HSE06 on r²SCAN geometries gives an In atom (neighbours O at 2.05, 2.06, 2.13, 2.18 and 2.30 Å; nearest metal Zn at 3.12 Å; 4.36 Å from the defect) at interstitial H (charge 0; as H on metal; nearest metals Zn at 1.8 Å, Zn at 1.9 Å, Ga at 2.5 Å, Zn at 2.8 Å and Ga at 3.2 Å) in amorphous InGaZnO4 (cooled at 3 K/ps) (remark: a learned potential made the glass; the structure isn't a minimum in HSE06; this form is never the stable one in HSE06) a s-orbital spin population in the atom's PAW sphere of -0.003 electrons, a np↑ − np↓ within the atomic PAW sphere of 0.001 electrons and a nd↑ − nd↓ in the atom's PAW sphere of 0.002 electrons. PBEsol ΔSCF on r²SCAN geometries gives the N_O defect in rock-salt MgO (charge -1, atom: O with 6 Mg at 2.06 to 2.14 Å, 3.0 Å from the defect) (remark: such values missed their lab check) an O 1s core-level shift relative to the perfect crystal of -0.53 eV. transition-state theory on rev-vdW-DF2//r²SCAN+rVV10 gives the reaction O-H* + Ru(PhEt)(Et-chd) → O-Ru(Et-chd)(PhEt·H)* (Ru(PhEt)(Et-chd) = (1-ethyl-1,4-cyclohexadiene)(ethylbenzene)ruthenium) on amorphous HfO2 surface bearing 6.7 OH groups per nm² (1.19 nm² periodic slab, gas held at 10 Pa) (remark: this method missed its lab check on sticking probabilities; a lower path may exist; crowded by its periodic images; one patch of a glass that a learned potential made; with estimated vibrations) a log10 of the forward rate constant from the adsorbed state (s⁻¹) at 250 °C of -6.4. rev-vdW-DF2//r²SCAN+rVV10 predicts that the etch step Cl2(g) → Cl (on the site's neighbour Si) + Cl (on the site's own Si), with the surface's Si-Si (the named bond) parted (the first reaction of Cl2 near the Si-Si dimer bond of (*O)(*Si)(*SiCl)SiCl; O inserted in one of its back bonds) on Si(100)-(2×1), with one Cl on each dimer atom (1.18 nm² cell) (remark: not checked against measurements) has a binding energy of the reactant to the surface (negative if bound) of -0.21 eV and an E_rxn (product minus isolated reactants) of -2.20 eV.